α-cristobalite SiO2(101) with 4.9 single silanols per nm², band of the Si-O stretch of OH bonded to Si (2 modes per cell) at the reacting site after the step Al-O-H* + Hf(NMe2)4 → Al-O-Hf(NMe2)3* + HNMe2 (earlier: AlMe3 monomer binds at O-H and loses Me as CH4, then H2O replaces the grafted group's Me with OH, releasing CH4 (twice)), 1.6 nm² cell
functional: r²SCAN+rVV10
remark: not checked against measurements; the product may have lower forms
infrared intensity per cell for polarization perpendicular to the surface: 90 km/mol

(001)-oriented Si₀.₇₅Ge₀.₂₅ (2×1 surface, H-capped apart from the active site), band of the antisymmetric Si-H stretch of SiH3 bonded to Si (4 modes per cell) at the reacting site after the step Si2H6(g) → SiH3* + SiH3* (at the two atoms of one dimer (bare Si and bare Si)), 2.4 nm² cell
functional: PBEsol
remark: not checked against measurements; the product may have lower forms
infrared intensity per cell for polarization perpendicular to the surface: 14 km/mol

uncovered AlN(101̄0), band of the C-H stretch of CH3 bonded to N (the 3rd highest in wavenumber of 6 such; one mode per cell) at the reacting site after the step Hf(NMe2)4 → Hf(NMe2)3* + NMe2*, 0.9 nm² cell
functional: r²SCAN+rVV10
remark: not checked against measurements; the product may have lower forms
infrared intensity per cell for polarization perpendicular to the surface: 0.2 km/mol

clean β-Si₃N₄(0001) surface, band of the rock of CH3 bonded to Si (the 3rd highest in wavenumber of 3 such; one mode per cell) at the reacting site after the step SiMe3(NMe2) → SiMe3* + NMe2*, 1.5 nm² cell
functional: PBEsol
remark: not checked against measurements; the product may have lower forms; rough, from few k-points
per-cell infrared absorption intensity summed over x and y in the surface plane: 32 km/mol

(2×1)-reconstructed Ge(100) surface with each dimer atom capped by a single H, band of the symmetric Hf-N stretch of N bonded to two C and Hf (mixed with the rock of CH3 bonded to N; symmetric N-C stretch of CH3 bonded to N; one mode per cell) at the reacting site after the step Ge-H* + Hf(NMe2)4 → Ge-Hf(NMe2)3* + HNMe2, 1.3 nm² cell
functional: rev-vdW-DF2
remark: not checked against measurements; the product may have lower forms
infrared intensity per cell for polarization perpendicular to the surface: 2.3 km/mol

hydroxylated (1̄11) surface of monoclinic ZrO₂ with 4.5 bridging OH groups per nm², band of the bend of OH bonded to Hf and two Zr (the lower in wavenumber of 2 such; one mode per cell) at the reacting site after the step O-HfCl3* + H2O → O-HfCl2(OH)* + HCl (earlier: HfCl4 binds at O-H and loses Cl as HCl), 1.3 nm² cell
functional: PBEsol
remark: not checked against measurements; the product may have lower forms; rough, from few k-points
per-cell infrared absorption intensity summed over x and y in the surface plane: 45 km/mol

bare Si(100), with buckled dimers (p(2×2)), band of the Mo-Cl stretch of Cl bonded to Mo (mixed with the motion of the slab's own bonds; one mode per cell) at the reacting site after the step MoO2Cl2 → MoO2Cl* + Cl*, 1.2 nm² cell
functional: r²SCAN+rVV10
remark: not checked against measurements; the product may have lower forms; less sure, as it couples to atoms that were held
infrared intensity per cell for polarization perpendicular to the surface: 0.8 km/mol

adsorbate-free Ir(111), band of the skeletal bend at CH bonded to two C and Ir (mixed with the bend of CH bonded to two C and Ir; skeletal bend at Ir bonded to two C and 9 Ir; the highest in wavenumber of 4 such; 2 modes per cell) at the reacting site after the step RuCp2 → Ru(C5H5)* + C5H5*, 1.0 nm² cell
functional: PBEsol
remark: not checked against measurements; the product may have lower forms
infrared intensity per cell for polarization perpendicular to the surface: 0.1 km/mol

adsorbate-free (1̄11) face of monoclinic-phase HfO₂, band of the skeletal bend at Si bonded to two C, N and O (mixed with the antisymmetric Hf-O stretch of O bonded to two Hf and Si; the higher in wavenumber of 2 such; one mode per cell) at the reacting site after the step SiMe2(NMe2)2 → SiMe2(NMe2)* + NMe2*, 1.3 nm² cell
functional: r²SCAN+rVV10
remark: not checked against measurements; the product may have lower forms; less sure, as it couples to atoms that were held
infrared intensity per cell for polarization perpendicular to the surface: 6.2 km/mol

ruthenium(0001) carrying a quarter monolayer of oxygen in hcp hollows, (2×2), band of the symmetric Ru-C stretch of CH3 bonded to three Ru (one mode per cell) at the reacting site after the step AlMe3 → AlMe2* + Me*, 1.0 nm² cell
functional: r²SCAN+rVV10
remark: not checked against measurements; the product may have lower forms
infrared intensity per cell for polarization perpendicular to the surface: 0.5 km/mol

bare MgO(100), band of the symmetric C-H stretch of CH3 bonded to Si (2 modes per cell) at the reacting site after the step SiMe3(NMe2) → SiMe3* + NMe2*, 1.4 nm² cell
functional: r²SCAN+rVV10
remark: not checked against measurements; the product may have lower forms
infrared intensity per cell for polarization perpendicular to the surface: 1.3 km/mol

Mo(110) bearing 0.5 ML O at threefold hollow sites in a (2×1) arrangement, band of the up-and-down vibration of H bonded to three Mo (mixed with the in-plane vibration of H bonded to three Mo; one mode per cell) at the reacting site after the step NH3 → NH2* + H* (NH3 dissociates at a bond to H), 1.1 nm² cell
functional: rev-vdW-DF2
remark: not checked against measurements; the product may have lower forms
infrared intensity per cell for polarization perpendicular to the surface: 0.9 km/mol

a-InGaZnO₄ terminated by OH at an areal density of 6.9 nm⁻², band of the In-O stretch of OH bonded to Ga and In (mixed with the bend of OH bonded to Ga and In; one mode per cell) at the reacting site before the step O-H* + O-AlCl2* → (O)2AlCl* + HCl (earlier: AlCl3 monomer binds at O-H and loses Cl as HCl), 1.2 nm² cell
functional: r²SCAN+rVV10
remark: not checked against measurements; one small patch, and a learned potential made the glass; other bonds also changed, which the equation doesn't show; less sure, as it couples to atoms that were held
infrared intensity per cell for polarization perpendicular to the surface: 3.7 km/mol

bare Ta(110), band of the bend of CH bonded to two C and Ru (the 2nd highest in wavenumber of 6 such; one mode per cell) at the reacting site after the step RuCp2 → Ru(C5H5)* + C5H5*, 1.2 nm² cell
functional: rev-vdW-DF2
remark: not checked against measurements; the product may have lower forms
infrared intensity per cell for polarization perpendicular to the surface: 0.0 km/mol

clean (110) facet of rutile SnO₂, band of the Hf-Cl stretch of Cl bonded to Hf (one mode per cell) at the reacting site after the step HfCl4 → HfCl3* + Cl*, 1.3 nm² cell
functional: PBEsol
remark: not checked against measurements; the product may have lower forms; rough, from few k-points
per-cell infrared absorption intensity summed over x and y in the surface plane: 27 km/mol